Simulation summary

Formula  Symmetry  Theory  Remark  Energy of mixing from Co and Ru in the Fm-3m structure [meV/atom]
CoRu  P4/mmm  r²SCAN  doubtful: it includes the strain energy of another functional's geometry  205.2